Task: estimate the hybrid DFT (HSE06) result for CdIn₂SiAs₄ [I4̄2m].
Answer: elastic constant C44 44.05 GPa, Poisson's ratio (Hill average) 0.270, longitudinal speed of sound in a polycrystal 4.421 km/s, transverse speed of sound in a polycrystal 2.484 km/s and elastic Debye temperature 277.3 K

Task: estimate the MS1 result for an atomically thin sheet of Zr₂SeTe₃ [Pm] (1 ML).
Answer: density of states within about 0.2 eV of the Fermi level 0.197 states/eV per atom